r2SCAN meta-GGA predicts that CoMnFeS4 in P4122 has a states at the Fermi level of 0.55 per eV per atom.

r2SCAN meta-GGA gives niobium vanadium zinc carbide (Nb₂V₄Zn₃C₃) in C2/c, #15 an electrons per atom (filled shells, C 2p) of 3.3 and a band centre from the Fermi level (filled shells, C 2p) of -4.54 eV.

r2SCAN meta-GGA gives barium hafnium titanium oxide (Ba₂HfTiO₆) in P4mm, #99 a distance to the next valence band of 0.15 eV.

r2SCAN meta-GGA predicts that Ca₂Ni₄GeSb₃ in P4̄m2, #115 has a width of hyperbolic range of 0.00 eV and a mean interband ε2 from 800 to 2500 nm of 26.